Computed values

With PBEsol, we obtain for Cs2InAlCl6 in Fm-3m a mass density of 3.461 g cm⁻³, a mean nearest-neighbour distance of 2.682 Å, a cell parameter a of 10.60 Å and an avg. 1NN shell distance (Cl site) of 2.333 Å.
Calculations on Mg4S2SeTe in P3m1 with PET-OMat-S (machine-learned potential) yield an elastic tensor component C44 of 14.16 GPa, a Poisson's ratio νH in the Hill approximation of 0.345, an aggregate compressional wave velocity VP of 4.758 km/s, a transverse wave speed cT in a polycrystalline solid of 2.312 km/s and a θD from the mean sound velocity of 259.1 K.